rhombohedral Pt8YSr3 (R3m, rhombohedral); r²SCAN; unscreened Drude plasma frequency ħω_p 4.18 eV; −ε′/ε″ (633 nm) 0.17; solar-weighted absorptance of an optically thick sample 40 %; T_vis of a 10 nm film 25 %; bandwidth of hyperbolic dispersion 0.00 eV; mean imaginary part of the interband dielectric function from 800 to 2500 nm 27
hexagonal In3NiCa3Si2 (P-62m, hexagonal); r²SCAN; unscreened Drude plasma frequency ħω_p 3.18 eV; lowest unscreened intraband plasma energy over electric-field directions 3.11 eV; position of the lowest plasmon resonance 12.95 eV; solar-weighted absorptance of an optically thick sample 46 %; T_vis of a 10 nm film 20 %; bandwidth of hyperbolic dispersion 0.00 eV
tetragonal SnAlZn2Ba (I4mm, tetragonal); r²SCAN; unscreened Drude plasma frequency ħω_p 4.52 eV; lowest unscreened intraband plasma energy over electric-field directions 4.18 eV; position of the lowest plasmon resonance 11.53 eV; solar-weighted absorptance of an optically thick sample 44 %; T_vis of a 10 nm film 20 %; bandwidth of hyperbolic dispersion 0.00 eV
hexagonal ScO (P63/m, hexagonal); r²SCAN; unscreened Drude plasma frequency ħω_p 2.04 eV; lowest unscreened intraband plasma energy over electric-field directions 0.88 eV; position of the lowest plasmon resonance 2.86 eV; onset of interband transitions 0.35 eV; above-plasmon transparency window width 0.00 eV; solar-weighted absorptance of an optically thick sample 68 %
orthorhombic Au6Cu5Hf (Immm, orthorhombic); r²SCAN; unscreened Drude plasma frequency ħω_p 5.20 eV; lowest unscreened intraband plasma energy over electric-field directions 3.71 eV; −ε′/ε″ (633 nm) 0.39; solar-weighted absorptance of an optically thick sample 32 %; T_vis of a 10 nm film 24 %; bandwidth of hyperbolic dispersion 0.00 eV
orthorhombic NiSmSi2 (Cmcm, orthorhombic); r²SCAN; unscreened Drude plasma frequency ħω_p 4.73 eV; lowest unscreened intraband plasma energy over electric-field directions 3.76 eV; position of the lowest plasmon resonance 16.60 eV; solar-weighted absorptance of an optically thick sample 46 %; T_vis of a 10 nm film 27 %; bandwidth of hyperbolic dispersion 0.00 eV
ZrTi2Nb (Pmma); r²SCAN; unscreened Drude plasma frequency ħω_p 3.44 eV; lowest unscreened intraband plasma energy over electric-field directions 2.60 eV; position of the lowest plasmon resonance 9.66 eV; −ε′/ε″ (633 nm) 0.25; solar-weighted absorptance of an optically thick sample 36 %; T_vis of a 10 nm film 20 %
hexagonal BiY4As3 (P63/mmc, hexagonal); r2SCAN+rVV10; unscreened Drude plasma frequency ħω_p 2.41 eV; lowest unscreened intraband plasma energy over electric-field directions 0.51 eV; position of the lowest plasmon resonance 15.99 eV; solar-weighted absorptance of an optically thick sample 61 %; T_vis of a 10 nm film 39 %; bandwidth of hyperbolic dispersion 0.07 eV
hexagonal SnNbNi2 (P63/mmc, hexagonal); r²SCAN; unscreened Drude plasma frequency ħω_p 2.79 eV; lowest unscreened intraband plasma energy over electric-field directions 2.65 eV; position of the lowest plasmon resonance 16.28 eV; solar-weighted absorptance of an optically thick sample 47 %; T_vis of a 10 nm film 15 %; bandwidth of hyperbolic dispersion 0.00 eV
Sr3Bi4 (Cmcm); r2SCAN+rVV10; unscreened Drude plasma frequency ħω_p 1.60 eV; lowest unscreened intraband plasma energy over electric-field directions 1.16 eV; position of the lowest plasmon resonance 11.65 eV; solar-weighted absorptance of an optically thick sample 51 %; T_vis of a 10 nm film 30 %; bandwidth of hyperbolic dispersion 0.18 eV
hexagonal AlCuNiZr (P63mc, hexagonal); r²SCAN; unscreened Drude plasma frequency ħω_p 3.04 eV; lowest unscreened intraband plasma energy over electric-field directions 2.24 eV; position of the lowest plasmon resonance 15.02 eV; solar-weighted absorptance of an optically thick sample 50 %; T_vis of a 10 nm film 22 %; bandwidth of hyperbolic dispersion 0.00 eV
hexagonal InMn2C (P63/mmc, hexagonal); r²SCAN; unscreened Drude plasma frequency ħω_p 2.65 eV; lowest unscreened intraband plasma energy over electric-field directions 2.04 eV; position of the lowest plasmon resonance 12.30 eV; solar-weighted absorptance of an optically thick sample 46 %; T_vis of a 10 nm film 21 %; bandwidth of hyperbolic dispersion 0.00 eV
La4Pd3Au (Pmm2); r²SCAN; unscreened Drude plasma frequency ħω_p 4.23 eV; lowest unscreened intraband plasma energy over electric-field directions 3.41 eV; position of the lowest plasmon resonance 11.09 eV; −ε′/ε″ (633 nm) 0.07; solar-weighted absorptance of an optically thick sample 44 %; T_vis of a 10 nm film 34 %
monoclinic Sc5TeSe5 (C2/m, monoclinic); r²SCAN; unscreened Drude plasma frequency ħω_p 3.48 eV; lowest unscreened intraband plasma energy over electric-field directions 2.88 eV; position of the lowest plasmon resonance 18.04 eV; solar-weighted absorptance of an optically thick sample 62 %; T_vis of a 10 nm film 79 %; bandwidth of hyperbolic dispersion 0.00 eV
hexagonal AlCo3Y2 (P63/mmc, hexagonal); r²SCAN; unscreened Drude plasma frequency ħω_p 2.59 eV; lowest unscreened intraband plasma energy over electric-field directions 2.02 eV; position of the lowest plasmon resonance 14.95 eV; −ε′/ε″ (633 nm) 0.15; solar-weighted absorptance of an optically thick sample 40 %; T_vis of a 10 nm film 23 %
Ca6RhPd5 (Cmmm); r²SCAN; unscreened Drude plasma frequency ħω_p 3.62 eV; lowest unscreened intraband plasma energy over electric-field directions 3.44 eV; position of the lowest plasmon resonance 9.84 eV; −ε′/ε″ (633 nm) 1.3; solar-weighted absorptance of an optically thick sample 31 %; T_vis of a 10 nm film 46 %
monoclinic Y6C2Se2S (C2/m, monoclinic); r²SCAN; unscreened Drude plasma frequency ħω_p 2.94 eV; lowest unscreened intraband plasma energy over electric-field directions 2.24 eV; position of the lowest plasmon resonance 16.33 eV; solar-weighted absorptance of an optically thick sample 63 %; T_vis of a 10 nm film 48 %; bandwidth of hyperbolic dispersion 0.00 eV
La12Ni6Sn (Im-3); r²SCAN; unscreened Drude plasma frequency ħω_p 2.05 eV; position of the lowest plasmon resonance 10.91 eV; −ε′/ε″ (633 nm) 0.21; solar-weighted absorptance of an optically thick sample 39 %; T_vis of a 10 nm film 27 %; mean imaginary part of the interband dielectric function from 800 to 2500 nm 46
cubic AgRuY2 (Fm-3m, cubic); r²SCAN; unscreened Drude plasma frequency ħω_p 5.02 eV; position of the lowest plasmon resonance 10.04 eV; −ε′/ε″ (633 nm) 0.30; solar-weighted absorptance of an optically thick sample 41 %; T_vis of a 10 nm film 30 %; mean imaginary part of the interband dielectric function from 800 to 2500 nm 29
tetragonal Rh2FeTi (P4/mmm, tetragonal); r²SCAN; unscreened Drude plasma frequency ħω_p 3.99 eV; lowest unscreened intraband plasma energy over electric-field directions 3.30 eV; position of the lowest plasmon resonance 10.74 eV; solar-weighted absorptance of an optically thick sample 40 %; T_vis of a 10 nm film 13 %; bandwidth of hyperbolic dispersion 0.00 eV
orthorhombic Rh2Y7S2 (Imm2, orthorhombic); r²SCAN; unscreened Drude plasma frequency ħω_p 1.48 eV; lowest unscreened intraband plasma energy over electric-field directions 0.83 eV; position of the lowest plasmon resonance 14.57 eV; −ε′/ε″ (633 nm) 0.05; solar-weighted absorptance of an optically thick sample 50 %; T_vis of a 10 nm film 42 %
rhombohedral Ga4Cu2PdCa (R-3m, rhombohedral); r²SCAN; unscreened Drude plasma frequency ħω_p 5.75 eV; lowest unscreened intraband plasma energy over electric-field directions 1.51 eV; position of the lowest plasmon resonance 13.54 eV; −ε′/ε″ (633 nm) 0.28; solar-weighted absorptance of an optically thick sample 35 %; T_vis of a 10 nm film 33 %
monoclinic Sn2PdLa (P21/m, monoclinic); r²SCAN; unscreened Drude plasma frequency ħω_p 3.99 eV; lowest unscreened intraband plasma energy over electric-field directions 3.00 eV; position of the lowest plasmon resonance 12.36 eV; solar-weighted absorptance of an optically thick sample 47 %; T_vis of a 10 nm film 27 %; bandwidth of hyperbolic dispersion 0.00 eV
tetragonal CrZrSi (P4/nmm, tetragonal); r²SCAN; unscreened Drude plasma frequency ħω_p 3.31 eV; lowest unscreened intraband plasma energy over electric-field directions 1.94 eV; position of the lowest plasmon resonance 17.54 eV; solar-weighted absorptance of an optically thick sample 47 %; T_vis of a 10 nm film 24 %; bandwidth of hyperbolic dispersion 0.00 eV